Within DFT-PBEsol, tetragonal Cu2GaPt (No. 123) is found to have a C13 of 153.1 GPa, a C33 of 229.5 GPa, a C44 of 75.10 GPa, a Poisson's ratio from the Hill-averaged bulk and shear moduli of 0.359, a vL (polycrystal) of 4.573 km s⁻¹ and a transverse wave speed cT in a polycrystalline solid of 2.145 km s⁻¹.
Within DFT-PBEsol, tetragonal HgRuZr2 (No. 123) is found to have a C13 of 118.8 GPa, a C33 of 182.8 GPa, a C44 of 38.36 GPa, a Poisson's ratio from the Hill-averaged bulk and shear moduli of 0.363, a vL (polycrystal) of 4.382 km s⁻¹ and a transverse wave speed cT in a polycrystalline solid of 2.034 km s⁻¹.